First-principles data

- gas-phase reaction CuCl(C2Me2) → CuCl + butyne, C2Me2: 2-butyne, butyne: 2-butyne: r2SCAN-D4//PBE0-D3(BJ) (remark: this method missed its lab check) bond-breaking enthalpy at 298 K 206.2 kJ/mol
- gas-phase reaction SiH2Cl2 → SiHCl2 + H: ωB97M-V//PBE0-D3(BJ) bond-breaking enthalpy at 298 K 385.5 kJ/mol, ΔG (298 K, 1 bar) 348 kJ/mol, ΔG (500 K, 1 bar) 323 kJ/mol, ΔG (700 K, 1 bar) 296 kJ/mol
- gas-phase reaction TiF4(CO) → TiF4 + CO: r2SCAN-D4//PBE0-D3(BJ) (remark: not checked against measurements) bond-breaking enthalpy at 298 K 12.8 kJ/mol
- the gas-phase reaction CuCl(PF3) → CuCl + PF3: PBE0-D3(BJ) (remark: this method missed its lab check) bond-breaking enthalpy at 298 K 154.7 kJ/mol, reaction entropy change at 298 K, 1 bar 151 J/(mol K)
- gas-phase reaction ZnMe(OtBu) → Zn(OtBu) + Me: r2SCAN-D4//PBE0-D3(BJ) (remark: the same calculation in ωB97M-V missed its lab check) bond-breaking enthalpy at 298 K 294.0 kJ/mol
- the gas-phase reaction Cd(NMe2) → Cd + NMe2: ωB97M(2)//PBE0-D3(BJ) (remark: not checked against measurements) bond-breaking enthalpy at 298 K 8.9 kJ/mol
- gas-phase reaction Te(vinyl)2 → Te(vinyl) + vinyl: CCSD(T)//PBE0-D3(BJ) (remark: not checked against measurements) bond-breaking enthalpy at 298 K 258.6 kJ/mol
- gas-phase reaction InBr3(NMe3) → InBr3 + NMe3: PBE0-D3(BJ) (remark: this method missed its lab check) bond-breaking enthalpy at 298 K 136.6 kJ/mol, reaction entropy change at 298 K, 1 bar 170 J/(mol K)
- gas-phase reaction SiCl4(AsH3) → SiCl4 + AsH3: ωB97M(2)//PBE0-D3(BJ) (remark: not checked against measurements; a ligand is only loosely held) bond-breaking enthalpy at 298 K 2.2 kJ/mol
- gas-phase reaction GeMe3(NEt2) → GeMe2(NEt2) + Me: ωB97M(2)//PBE0-D3(BJ) bond-breaking enthalpy at 298 K 327.7 kJ/mol
- the gas-phase reaction SF2 → SF + F: CCSD(T)//PBE0-D3(BJ) (remark: not checked against measurements) bond-breaking enthalpy at 298 K 367.1 kJ/mol
- gas-phase reaction Zr(SiMe3)(OMe)3 → Zr(OMe)3 + SiMe3: ωB97M-V//PBE0-D3(BJ) (remark: not checked against measurements) bond-breaking enthalpy at 298 K 246.6 kJ/mol, ΔG (298 K, 1 bar) 196 kJ/mol, ΔG (500 K, 1 bar) 159 kJ/mol, ΔG (700 K, 1 bar) 122 kJ/mol
- the gas-phase reaction AlH → Al + H: PBE0-D3(BJ) (remark: not checked against measurements) bond-breaking enthalpy at 298 K 283.7 kJ/mol, reaction entropy change at 298 K, 1 bar 91 J/(mol K)
- gas-phase reaction Zr(GeH3)(NMe2)3 → Zr(NMe2)3 + GeH3: CCSD(T)//PBE0-D3(BJ) (remark: not checked against measurements) bond-breaking enthalpy at 298 K 288.7 kJ/mol
- gas-phase reaction SiBr2 → SiBr + Br: PBE0-D3(BJ) bond-breaking enthalpy at 298 K 358.7 kJ/mol, reaction entropy change at 298 K, 1 bar 117 J/(mol K)
- gas-phase reaction Ga(MeCp) → Ga + MeCp: ωB97M-V//PBE0-D3(BJ) (remark: not checked against measurements) bond-breaking enthalpy at 298 K 337.7 kJ/mol, ΔG (298 K, 1 bar) 296 kJ/mol, ΔG (500 K, 1 bar) 268 kJ/mol, ΔG (700 K, 1 bar) 239 kJ/mol
- gas-phase reaction RhCp(CO)(OH2) → RhCp(OH2) + CO: r2SCAN-D4//PBE0-D3(BJ) (remark: not checked against measurements) bond-breaking enthalpy at 298 K 241.7 kJ/mol
- the gas-phase reaction Ti(CF3)Cl3 → TiCl3 + CF3: ωB97M(2)//PBE0-D3(BJ) bond-breaking enthalpy at 298 K 197.2 kJ/mol
- gas-phase reaction Si(OMe)3(OEt) → Si(OMe)2(OEt) + OMe: PBE0-D3(BJ) (remark: not checked against measurements) bond-breaking enthalpy at 298 K 487.3 kJ/mol, reaction entropy change at 298 K, 1 bar 184 J/(mol K)
- gas-phase reaction Re(CF3)(CO)5 → Re(CF3)(CO)4 + CO: CCSD(T)//PBE0-D3(BJ) (remark: not checked against measurements) bond-breaking enthalpy at 298 K 167.6 kJ/mol
- gas-phase reaction HfCl3(dmp) → HfCl3 + dmp, dmp: 3-dimethylaminopropyl: PBE0-D3(BJ) (remark: not checked against measurements) bond-breaking enthalpy at 298 K 381.4 kJ/mol, reaction entropy change at 298 K, 1 bar 218 J/(mol K)
- gas-phase reaction Ga(NHtBu)3 → Ga(NHtBu)2 + NHtBu: CCSD(T)//PBE0-D3(BJ) (remark: not checked against measurements) bond-breaking enthalpy at 298 K 351.0 kJ/mol
- gas-phase reaction ZnCpCl → ZnCp + Cl: CCSD(T)//PBE0-D3(BJ) bond-breaking enthalpy at 298 K 428.3 kJ/mol
- gas-phase reaction Ni(MeCp)(allyl) → Ni(MeCp) + allyl: ωB97M(2)//PBE0-D3(BJ) (remark: not checked against measurements; far from the other functionals) bond-breaking enthalpy at 298 K 422.3 kJ/mol
- gas-phase reaction Nb(vinyl)F4 → NbF4 + vinyl: CCSD(T)//PBE0-D3(BJ) (remark: not checked against measurements) bond-breaking enthalpy at 298 K 269.6 kJ/mol
- the gas-phase reaction GeMe2Cl2 → GeMeCl2 + Me: r2SCAN-D4//PBE0-D3(BJ) bond-breaking enthalpy at 298 K 303.3 kJ/mol
- gas-phase reaction Mg(iPr)2 → Mg(iPr) + iPr: r2SCAN-D4//PBE0-D3(BJ) (remark: not checked against measurements) bond-breaking enthalpy at 298 K 170.2 kJ/mol
- gas-phase reaction ReCp(CO)2(PMe3) → ReCp(CO)2 + PMe3: ωB97M(2)//PBE0-D3(BJ) (remark: not checked against measurements) bond-breaking enthalpy at 298 K 307.5 kJ/mol
- gas-phase reaction MoO(OEt)4 → MoO(OEt)3 + OEt: CCSD(T)//PBE0-D3(BJ) (remark: not checked against measurements) bond-breaking enthalpy at 298 K 285.8 kJ/mol
- the gas-phase reaction Sb(NiPr2)3 → Sb(NiPr2)2 + NiPr2: r2SCAN-D4//PBE0-D3(BJ) (remark: not checked against measurements) bond-breaking enthalpy at 298 K 168.2 kJ/mol
- the gas-phase reaction Ru(mmp)2 → Ru(mmp) + mmp, mmp: 1-methoxy-2-methyl-2-propoxo: ωB97M-V//PBE0-D3(BJ) (remark: not checked against measurements) bond-breaking enthalpy at 298 K 444.5 kJ/mol, ΔG (298 K, 1 bar) 373 kJ/mol, ΔG (500 K, 1 bar) 323 kJ/mol, ΔG (700 K, 1 bar) 274 kJ/mol
- gas-phase reaction Hf(NMe2)3(OiPr) → Hf(NMe2)3 + OiPr: CCSD(T)//PBE0-D3(BJ) (remark: not checked against measurements) bond-breaking enthalpy at 298 K 525.1 kJ/mol